Computed values

Compound	Space group	Theory	Remark	Computed band gap [eV]
Cs₃HoEr₂Te₆	#12	r2SCAN+rVV10	4f levels left out	1.52
CsSeS	#2	HSE06 hybrid DFT	-	1.64